Computed values

We ran HSE06 on r2SCAN geometries on an O atom (bonded to 1 Ga and 2 Zn; 2.82 Å from the defect) at interstitial H (charge -1; as H on metal; nearest metals In at 1.8 Å, Zn at 2.0 Å, Ga at 2.9 Å, Ga at 3.0 Å and Ga at 3.2 Å) in amorphous InGaZnO4 (remark: such values missed their lab check; a learned potential made the glass; usually not the lowest form at this charge; includes a lasting rearrangement of the glass) and found that its quadrupole coupling C_Q of ¹⁷O is 3.80 MHz.